DFT-HSE06 run on triclinic Cs2SnZn2Te4 (P-1), Va_{Cs}^{×} defect, 27-atom cell finished: calculated maximum gap around the Fermi energy = 0.894 eV, calculated electronic gap between occupied and empty levels = 0.000 eV